First-principles data

Pd3V5Ti [Fmm2, orthorhombic]
functional: HSE06
remark: doubtful: it includes the strain energy of another functional's geometry
mixing enthalpy with respect to I4/mmm Ti2Pd and I4/mmm V2Pd: 9.280 meV atom⁻¹